Simulation summary

* c-elemental silicon, Zn-Cu pair (Zn_{Si}–Cu_{i}), charge +1, spin 1, about C3v symmetry, nucleus: Si with 4 Si at 2.36 to 2.37 Å, 3.79 Å from the atom with the most spin, mean of 6 alike: DD-PBE0 on HSE06 geometries (remark: the ground state is unsure; probably depends on the cell's size; the isotropic part lacks core polarization) ²⁹Si isotropic hyperfine coupling constant -3.85 MHz, anisotropic ²⁹Si hyperfine constant b (A∥ = a + 2b) -2.04 MHz